1. Si(100)-(2×1), with one NH2 and one H on each dimer, and every NH2 on the same side of the row, band of the Hf-Cl stretch of Cl bonded to Hf (mixed with the motion of the slab's own bonds; the higher in wavenumber of 2 such; one mode per cell) at the reacting site after the step N-H* + HfCl4 → N-HfCl3* + HCl, 1.2 nm² cell: DFT (PBEsol) (remark: not checked against measurements; the product may have lower forms; less sure, as it couples to atoms that were held; rough, from few k-points) infrared intensity (per cell, summed over both in-plane directions) 20 km/mol
2. amorphous Ga-Zn-O with Ga:Zn = 5:1, Zn atom (bonded to 4 O; 3.32 Å from the defect) at an O vacancy holding two H (charge +2; as one H on metal and a hydroxyl; the missing O was bonded to 2 Ga and 1 Zn; nearest metals Ga at 1.8 Å, Ga at 2.1 Å, Zn at 2.5 Å, Ga at 2.9 Å and Ga at 3.1 Å): r2SCAN meta-GGA (remark: such values missed their lab check; a learned potential made the glass) quadrupole coupling C_Q of ⁶⁷Zn -24.9 MHz, field-gradient asymmetry η 0.29
3. cubic Y2O3, silicon at the yttrium position, +2 charge state, spin-1/2, at the Y site with 6 O neighbors at an average distance of 2.28 Å, near-C1 symmetry: PBEsol on HSE06 geometries net spin on all the O atoms 1.03 electrons, net spin on all the Si atoms 0.00 electrons, net spin on all the Y atoms -0.02 electrons
4. bromellite (BeO), migration of the Mg_Be–V_Be pair, path: the lowest for long-range travel within one plane, charge -2: r2SCAN meta-GGA (remark: a rival form or path lies close; not checked against measurements) migration volume (positive if pressure raises the barrier) 0.2 Å³, slope of the migration barrier with tensile biaxial strain in the (001) plane 31 meV/%, slope of the migration barrier with tensile strain under uniaxial stress along [100] (minimum over orientations) -20 meV/%, slope of the migration barrier with tensile strain under uniaxial stress along [100] (maximum over orientations) 75 meV/%